crystal	space group	case	method	result
tetragonal CaCdK$_2$Sb$_2$	P$\bar{4}$m2, #115	+1.2% uniaxial deformation along [100]	GGA-PBEsol	average volume per atom 33.8 Å3/atom
trigonal Pb$_2$S$_2$SnTe	P$\bar{3}$m1, #164	-	HSE	computed E$_g$^dir 0.574 eV
monoclinic BrClFr	C2/m, #12	P = 2 GPa	GGA-PBEsol	computed energy band gap 2.42 eV
Y5C	R-3m	on the lattice of La5C	rVV10	lowest optical phonon frequency at Γ (imaginary shown as negative) 22.48 1/cm